Calculated properties

Calculations on the initial uptake of HfCl4 after the inhibitor isopropanol (100 Pa; a layer with a one-molecule gap in each cell wherever it stays) on clean W(110) vs. a-Si3N4 bearing 4.3 NH2/nm² and 4.3 NH/nm² (P_prec = 10 Pa) with transition-state theory on r2SCAN+rVV10 (no better than guessing on published processes) (remark: this method missed its lab check on sticking probabilities; first steps on ideal surfaces, not a film's selectivity; one patch of a glass that a learned potential made; the slab has a lower form; this approach missed its lab check on selectivity; uptake on Si3N4 is rough; uptake on W(110) is rough) yield a log10 of the uptake rate on W(110) over that on Si3N4 (150 °C) of 0.0, a log10 of the uptake rate on W(110) over that on Si3N4 (250 °C) of 0.0 and a log10 of the uptake rate on W(110) over that on Si3N4 (350 °C) of 0.0.